1. one Se atom on free-standing graphene with a divacancy whose 4 rim atoms each carry one H: r²SCAN+rVV10 (remark: the atom probably desorbs more easily than it passes) ΔZPE of the barrier for passing through the sheet, from the landing site 0.01 eV